First-principles data

compound; symmetry; system; functional; remark; result; experiment
ZrTaIr2SnSb; #115; -; DD-RSH-CAM with spin-orbit coupling; -; theoretical energy band gap 1.1 eV; -
Zn3BeAl8O16; #115; -; r²SCAN; -; formation energy -3.0 eV/atom; -
Cu3Ti2Nb2O12; #201; -; r2SCAN+U; -; "maximum on-site magnetic moment 0.69 Bohr magnetons; spontaneous magnetization 0.00 T; energy gain of the FM state over the most stable alternative spin configuration -4.5 meV per magnetic atom"; -
ScIn2TaO6; P312; -; HSE06; -; theoretical energy band gap 3.8 eV; -
Ni8Zn3Ga3Sn10; #160; -; r²SCAN; -; "E_ads(H) from r2SCAN -0.15 eV; CO adsorption energy (r2SCAN) -1.55 eV; r2SCAN adsorption energy of H relative to that of CO 1.39 eV"; -
tetragonal rutile SnO2; -; -; r²SCAN; -; formation energy -1.9 eV/atom; formation enthalpy -138.8 kcal/mol (rutile)
CaAlGeN3; P21; -; r²SCAN; -; volume 13 Å^3/atom; -
Ca2MgTeO6; #2; (10-1) facet; r²SCAN; -; surface energy γ 1.0 J/m^2; -
La6Ce3N10; #12; -; r²SCAN; -; energy above the convex hull of competing phases 29 meV/atom; -
LiZrIrSi; #216; (111) facet; GGA-PBEsol; may be polar; surface energy γ 1.8 J/m^2; -
BaSnS2; R-3; -; HSE06; -; "theoretical E_g (direct) 3.07 eV; bandgap calculated with spin–orbit coupling (SOC) 2.98 eV; density ρ 4.09 g/cm^3; energy above the convex hull of competing phases 73 meV/atom"; BaSnS2 (monoclinic, P21/c): band gap 2.4 eV, density 4.6298 g/cm³ (X-ray density)
YWN3; Ia-3; -; a learned potential, on a structure that the potential relaxed and DFT didn't; -; volume after relaxation with a machine-learning interatomic potential instead of DFT 13.18 Å^3/atom; -